According to r²SCAN, monoclinic Rb6Tl3AsP2 (C2) has an energy of formation of -0.35 eV per atom.

According to r²SCAN+rVV10, a two-dimensional crystal of monoclinic MoTlOI4 (C2) (layer number N = 1) (remark: not the ground state) has an energy of formation of -0.93 eV per atom.

At the MS-PBEl level, tetragonal NbRhCoGa (I-4m2) (remark: doubtful: it includes the strain energy of another functional's geometry) shows an energy of formation of -0.49 eV per atom.

According to PBEsol, FeIr2Al4 (P4/mmm) has an energy of formation of -0.62 eV per atom.

At the PBEsol level, monoclinic Pd8As2P (C2/m) shows an energy of formation of -0.42 eV per atom.

According to r²SCAN+SOC, monoclinic Ta4Ti2SnPb (C2) (remark: doubtful: it includes the strain energy of another functional's geometry) has an energy of formation of -0.03 eV per atom.

According to SevenNet-l3i5 (machine-learned potential), monoclinic CdCa4O5 (C2/m) has an energy of formation of -2.59 eV per atom.

At the r²SCAN level, rhombohedral Mg4ZnHg3F8 (R-3m) shows an energy of formation of -2.68 eV per atom.

According to MACE-MPA-0 (machine-learned potential), orthorhombic Mg4BiSbP2O12 (Amm2) has an energy of formation of -2.48 eV per atom.

According to PBEsol, UCrO4 (P21/c) has an energy of formation of -2.61 eV per atom.

According to r²SCAN, Cu2In3Ga3P4S4 (I222) has an energy of formation of -0.54 eV per atom.

According to vdW-DF2, rhombohedral Y2NiZnO6 (R-3) (remark: doubtful: it includes the strain energy of another functional's geometry) has an energy of formation of -2.52 eV per atom.